DFT results

According to r2SCAN, CuAgAu2In2Al2Te8 (space group C2, monoclinic) has an enthalpy of mixing ΔH_mix from the I-4 end members CuAuInAlTe4 and AgAuInAlTe4 of 2.596 meV atom⁻¹.